beta-PrZnPO [R-3m] was studied in r²SCAN, where its maximum directional lattice thermal conductivity at room temperature from the Boltzmann transport equation with r2SCAN equals 11.51 W/mK.